First-principles data

| Compound | Space group | Case | Theory | Remark | Result |
|---|---|---|---|---|---|
| vacant O site in amorphous In–Ga–Zn oxide (In:Ga:Zn = 1:1:2) | - | 162-atom sample no. 1, Fermi level at the conduction band minimum, against ½O2 | DD-PBE0 | a learned potential made the glass; not checked against measurements | E_f at the most stable site (q = 0) 2.21 eV |
| the first transition state in the aqueous cleavage of the Si-N bond of Si(NHSiH3)2(OH)-NHSiH3 (a cluster model of silicon nitride) by H3PO4 | - | 3 further explicit waters, etchant at 1 mol/L, associative path; at this point: Si-O forms | ωB97M-V/SMD//B3LYP-D4 | the vibrations don't confirm a saddle | Wiberg index of the scissile Si–N bond to the leaving group 0.82; IAO charge on the central Si atom 1.79 e; IAO charge q(N) of the leaving atom -1.18 e; bond order (Wiberg) of the nascent Si–O bond 0.10 |
| bixbyite indium oxide | No. 206 | Ag-on-In substitution (AgIn), C2-symmetric In site, neutral | HSE06 (partly with r²SCAN force constants) + T-matrix and Boltzmann transport | the same calculation in r2SCAN missed its lab check; the change in the bonds probably reaches beyond the atoms calculated | defect concentration for a 10% reduction in lattice thermal conductivity at room temperature 2.5e+20 cm⁻³ |
| cleavage of a bond to Cl in SiCl₂OCH(CH₂N(CH₃)₂)(CH₃)* forming SiClOCH(CH₂N(CH₃)₂)(CH₃)* and Cl* on δ-Ni₂Si(100) with Ni termination (lattice constants b < a < c) | - | - | harmonic transition-state theory on rev-vdW-DF2 | this method missed its lab check on barriers | log10 of the forward rate coefficient in s⁻¹ at 200 °C 10.2; log10 of the forward rate coefficient in s⁻¹ at 300 °C 10.6; log10 of the forward rate coefficient in s⁻¹ at 400 °C 10.9; log10 kb (s⁻¹ per site, unit coverages) at 300 °C 8.9 |
| second transition state in the aqueous cleavage of the Si-H bond of Si(SiH3)(PH2)(OH)-H (a cluster model of silicon with phosphorus) by water | - | 3 further explicit waters, in pure water, associative path; at this point: Si-H breaks and H transfer | B3LYP-D4/C-PCM | - | distance between the central Si and the leaving H 1.796 Å; magnitude of the imaginary frequency ν‡ 913 1/cm |
| β-silicon nitride | - | N self-interstitial (Nᵢ), charge -2, spin 1/2, about C1 symmetry, nucleus: N with 3 Si at 1.76 to 1.83 Å, part of the defect and with the most spin | DD-PBE0 on HSE06 geometries | this charge is never the stable one | ¹⁴N isotropic hyperfine coupling constant 17.6 MHz; ¹⁴N anisotropic hyperfine constant b (A∥ = a + 2b) 29.4 MHz; ¹⁴N nuclear quadrupole coupling constant 2.94 MHz; atomic spin population (Voronoi partitioning) 0.521 electrons |
| hcp Ru | P63/mmc | Ni migration by the vacancy mechanism, path: the lowest for long-range travel, on Ru's site, paired with a vacancy of Ru | RPBE | - | migration energy ΔEm 1.92 eV |
| CH₃C(CH₂)NC on Ni/Si-terminated NiSi(111) in the presence of preadsorbed silicon (13.0 × 10¹⁴ atoms/cm²) | - | 1.16 nm² cell | optB88-vdW//rev-vdW-DF2 | the same calculation in rev-vdW-DF2 missed its lab check on clean surfaces; the surface itself rearranges | formation energy taking CH₄(g), NH₃(g) and H₂(g) as reference states 4.52 eV; adsorption energy penalty vs. the clean surface (positive = weaker binding) 0.53 eV |
| rutile titanium dioxide | - | interstitial Si atom (Siᵢ) | r²SCAN with HSE06 band edges + a polaron self-interaction correction | a lower state may be missing; such peaks were too low in GaN | free-to-bound emission peak (radiative hole capture, initial q = +3) 2.56 eV |
| SF₆ on α-cristobalite SiO₂ (101) with 4.9 CH₃ groups bonded to Si per square nanometre | - | coverage 0.61 per nm², intact | r²SCAN+rVV10 | - | Bader charge on the adsorbate (net, positive for electron loss) -0.02 e; adsorbate-induced shift of the vacuum level 0.01 eV |
| gaseous GaCl2(NEtMe)⁺ | - | doublet, cation of: dichloro(ethylmethylamido)gallium | ωB97X-D3(BJ) | - | ZPVE 3.074 eV |
| reaction Rh(acac)3* → Rh(CH3C(O)CHC(CH2)O)(acac)2* + H* on Rh(111) precovered with 3.8 NH per nm² | - | 1.57 nm² cell, acac: acetylacetonate | harmonic transition-state theory on r²SCAN+rVV10//rev-vdW-DF2 | the same calculation in rev-vdW-DF2 missed its lab check on clean surfaces' barriers; any barrier to entering the layer is left out; the slab's lower magnetic state isn't used; may be too fast, as any rise to the separated fragments isn't counted | log10 of the reactive sticking coefficient at 300 °C, neglecting site blocking by the layer 0.0 |